DFT results

Formula, Functional, Ea from the adsorbed reactant [eV]
the reaction CHCHO* → HCO* + CH* on Ir(111), RPBE//rev-vdW-DF2, 0.66